Simulation summary

[r²SCAN+rVV10 with HSE06 band edges] Nb₃Sn(111)/CeO₂(111) Schottky contact (remark: this method failed a lab check: a barrier's change between two metals on one substrate): Schottky barrier height for electrons = 0.70 eV, Schottky barrier height for holes = 2.77 eV
[r²SCAN+rVV10 with HSE06 band edges] ZrTe₃(001)/KDyS₂(10-14) Schottky contact (remark: this method failed a lab check: a barrier's change between two metals on one substrate; 4f levels left out): Schottky barrier height for electrons = 2.59 eV, Schottky barrier height for holes = 0.57 eV
[HSE06] F interstitial at the TiSi/Si interface with TiSi(101) ∥ Si(001), 1.69×10¹⁴ per cm² (remark: another sort of site lies lower; an idealized interface; the same calculation in r2SCAN failed its lab check): Φ_Bn = 0.62 eV, p-type SBH = 0.54 eV
[r²SCAN with HSE06 band edges] AlN(0001)/CaAu₅ interface (remark: this method failed its lab check): Schottky barrier height for electrons = 2.43 eV, Schottky barrier height for holes = 3.18 eV